| crystal | symmetry | method | remark | result |
|---|---|---|---|---|
| Mo$_4$Ta$_5$V | P4/mmm, #123 | r2SCAN | - | single-crystal elastic constant C11 352 GPa; single-crystal elastic constant C12 133 GPa; single-crystal elastic constant C13 148 GPa; single-crystal elastic constant C33 325 GPa; single-crystal elastic constant C44 53.9 GPa; single-crystal elastic constant C66 61.8 GPa |
| P$_2$S$_6$Sn$_2$ | P2$_1$/c, #14 | r2SCAN | - | single-crystal elastic constant C46 -1.3 GPa |
| La$_2$Si$_2$Sn | P4/mbm, #127 | r2SCAN | - | single-crystal elastic constant C11 79.5 GPa; single-crystal elastic constant C12 55.4 GPa; single-crystal elastic constant C13 49.8 GPa; single-crystal elastic constant C33 136 GPa; single-crystal elastic constant C44 41.9 GPa; single-crystal elastic constant C66 30.1 GPa |
| BrCl$_3$Nb | C2/m, #12 | r2SCAN+rVV10 | - | single-crystal elastic constant C44 8.5 GPa; single-crystal elastic constant C55 3.4 GPa; single-crystal elastic constant C66 6.7 GPa; single-crystal elastic constant C15 -3.3 GPa; single-crystal elastic constant C25 0.8 GPa; single-crystal elastic constant C35 1.0 GPa |
| Ag$_2$F$_5$ | C2/m, #12 | r2SCAN | - | single-crystal elastic constant C44 12.7 GPa; single-crystal elastic constant C55 15.3 GPa; single-crystal elastic constant C66 7.2 GPa; single-crystal elastic constant C15 3.0 GPa; single-crystal elastic constant C25 14.1 GPa; single-crystal elastic constant C35 7.2 GPa |
| Bi$_2$CaO$_9$Sr$_3$ | P-1, #2 | r2SCAN | - | single-crystal elastic constant C45 -0.7 GPa; single-crystal elastic constant C46 -0.7 GPa; single-crystal elastic constant C56 2.9 GPa |
| warwickite BGaMgO$_4$ | - | r2SCAN | - | single-crystal elastic constant C11 331 GPa; single-crystal elastic constant C12 77.3 GPa; single-crystal elastic constant C13 103 GPa; single-crystal elastic constant C22 256 GPa; single-crystal elastic constant C23 96.1 GPa; single-crystal elastic constant C33 352 GPa |
| Ga$_4$Mg$_2$Zn$_5$ | Immm, #71 | r2SCAN | elastically unstable | single-crystal elastic constant C44 25.1 GPa; single-crystal elastic constant C55 -11.1 GPa; single-crystal elastic constant C66 31.0 GPa |
| pentahydroborite (CaB$_2$O(OH)$_6$·2H$_2$O) | - | r2SCAN+rVV10 | - | single-crystal elastic constant C11 118 GPa; single-crystal elastic constant C12 26.5 GPa; single-crystal elastic constant C13 24.8 GPa; single-crystal elastic constant C22 93.5 GPa; single-crystal elastic constant C23 31.1 GPa; single-crystal elastic constant C33 86.3 GPa |
| Sc2Ni2Pd | P4/mbm | r2SCAN | - | single-crystal elastic constant C11 169 GPa; single-crystal elastic constant C12 123 GPa; single-crystal elastic constant C13 99.7 GPa; single-crystal elastic constant C33 147 GPa; single-crystal elastic constant C44 49.2 GPa; single-crystal elastic constant C66 33.3 GPa |
| Ba$_2$O$_5$S | C2/m, #12 | r2SCAN | - | single-crystal elastic constant C44 3.7 GPa; single-crystal elastic constant C55 24.3 GPa; single-crystal elastic constant C66 19.3 GPa; single-crystal elastic constant C15 5.8 GPa; single-crystal elastic constant C25 0.7 GPa; single-crystal elastic constant C35 -10.5 GPa |
| SiZnZr$_2$ | P2$_1$/m, #11 | r2SCAN | - | single-crystal elastic constant C11 269 GPa; single-crystal elastic constant C12 64.0 GPa; single-crystal elastic constant C13 76.7 GPa; single-crystal elastic constant C22 231 GPa; single-crystal elastic constant C23 101 GPa; single-crystal elastic constant C33 198 GPa |
| Fe$_{12}$O$_{19}$Sr | P6$_3$/mmc, #194 | r2SCAN+U | - | single-crystal elastic constant C11 305 GPa; single-crystal elastic constant C12 158 GPa; single-crystal elastic constant C13 114 GPa; single-crystal elastic constant C33 271 GPa; single-crystal elastic constant C44 69.7 GPa |
| ErSi2 | P6/mmm | r2SCAN | elastically unstable | single-crystal elastic constant C11 109 GPa; single-crystal elastic constant C12 137 GPa; single-crystal elastic constant C13 57.2 GPa; single-crystal elastic constant C33 142 GPa; single-crystal elastic constant C44 53.3 GPa |
| As$_2$P$_6$Sr$_5$ | C2/m, #12 | r2SCAN+rVV10 | - | single-crystal elastic constant C11 94.0 GPa; single-crystal elastic constant C12 26.0 GPa; single-crystal elastic constant C13 28.5 GPa; single-crystal elastic constant C22 99.9 GPa; single-crystal elastic constant C23 27.0 GPa; single-crystal elastic constant C33 89.7 GPa |
| AgVO3 | P21/m | r2SCAN | - | single-crystal elastic constant C44 6.6 GPa; single-crystal elastic constant C55 4.4 GPa; single-crystal elastic constant C66 13.8 GPa; single-crystal elastic constant C15 -6.1 GPa; single-crystal elastic constant C25 -3.8 GPa; single-crystal elastic constant C35 -1.6 GPa |
| Ca2LaMgN | P4/mmm | r2SCAN+rVV10 | - | single-crystal elastic constant C11 72.0 GPa; single-crystal elastic constant C12 25.6 GPa; single-crystal elastic constant C13 33.8 GPa; single-crystal elastic constant C33 122 GPa; single-crystal elastic constant C44 40.8 GPa; single-crystal elastic constant C66 28.7 GPa |
| CaSb$_3$ | P-1, #2 | r2SCAN+rVV10 | - | single-crystal elastic constant C44 21.2 GPa; single-crystal elastic constant C55 21.6 GPa; single-crystal elastic constant C66 22.7 GPa; single-crystal elastic constant C14 5.1 GPa; single-crystal elastic constant C15 -6.8 GPa; single-crystal elastic constant C16 -5.4 GPa |
| N$_6$NbSc$_5$ | C2/m, #12 | r2SCAN | - | single-crystal elastic constant C46 2.1 GPa |
| ordered SrIn$_{0.5}$Ga$_{1.5}$ | Cm, #8 | r2SCAN | - | single-crystal elastic constant C44 37.0 GPa; single-crystal elastic constant C55 25.9 GPa; single-crystal elastic constant C66 37.5 GPa; single-crystal elastic constant C15 -5.1 GPa; single-crystal elastic constant C25 5.7 GPa; single-crystal elastic constant C35 -0.8 GPa |
| Co$_4$NiTi$_5$ | P4/mmm, #123 | r2SCAN | - | single-crystal elastic constant C11 257 GPa; single-crystal elastic constant C12 115 GPa; single-crystal elastic constant C13 109 GPa; single-crystal elastic constant C33 276 GPa; single-crystal elastic constant C44 79.0 GPa; single-crystal elastic constant C66 80.9 GPa |
| Cl$_3$FeK | Pnma, #62 | r2SCAN+U | - | single-crystal elastic constant C44 15.4 GPa; single-crystal elastic constant C55 12.8 GPa; single-crystal elastic constant C66 19.8 GPa |
| ClGdO$_4$W | C2/m, #12 | r2SCAN | - | single-crystal elastic constant C44 14.3 GPa; single-crystal elastic constant C55 32.4 GPa; single-crystal elastic constant C66 4.3 GPa; single-crystal elastic constant C15 9.7 GPa; single-crystal elastic constant C25 -2.5 GPa; single-crystal elastic constant C35 -4.3 GPa |
| Fe$_2$Pt$_6$Rh | C2/m, #12 | r2SCAN | - | single-crystal elastic constant C44 124 GPa; single-crystal elastic constant C55 81.5 GPa; single-crystal elastic constant C66 122 GPa; single-crystal elastic constant C15 23.1 GPa; single-crystal elastic constant C25 4.9 GPa; single-crystal elastic constant C35 -26.8 GPa |
| BeCsF$_4$Rb | P2$_1$/m, #11 | r2SCAN | - | single-crystal elastic constant C46 -2.4 GPa |
| Ba$_2$PtSi | P2$_1$/m, #11 | r2SCAN | elastically unstable | single-crystal elastic constant C11 62.1 GPa; single-crystal elastic constant C12 25.6 GPa; single-crystal elastic constant C13 30.8 GPa; single-crystal elastic constant C22 92.0 GPa; single-crystal elastic constant C23 22.8 GPa; single-crystal elastic constant C33 62.4 GPa |
| Cr$_2$Pd$_3$Pt$_3$ | Pmmm, #47 | r2SCAN | - | single-crystal elastic constant C44 92.8 GPa; single-crystal elastic constant C55 93.7 GPa; single-crystal elastic constant C66 99.6 GPa |
| Al$_{14}$Cu$_3$S$_{24}$ | Cm, #8 | r2SCAN | - | single-crystal elastic constant C46 -15.6 GPa |
| Hf$_3$N$_2$ | R3m, #160 | r2SCAN | - | single-crystal elastic constant C11 390 GPa; single-crystal elastic constant C12 93.2 GPa; single-crystal elastic constant C13 136 GPa; single-crystal elastic constant C33 402 GPa; single-crystal elastic constant C44 71.0 GPa; single-crystal elastic constant C14 31.3 GPa |
| Sr2Ca3Ga2 | C2/m | r2SCAN | - | single-crystal elastic constant C46 -1.2 GPa |
| Ni$_3$Si | Fm-3m, #225 | r2SCAN | elastically unstable | single-crystal elastic constant C11 220 GPa; single-crystal elastic constant C12 244 GPa; single-crystal elastic constant C44 130 GPa |
| C$_9$H$_7$N$_3$OS | P-1, #2 | r2SCAN+rVV10 | - | single-crystal elastic constant C11 38.8 GPa; single-crystal elastic constant C12 6.0 GPa; single-crystal elastic constant C13 5.8 GPa; single-crystal elastic constant C22 15.5 GPa; single-crystal elastic constant C23 14.6 GPa; single-crystal elastic constant C33 27.5 GPa |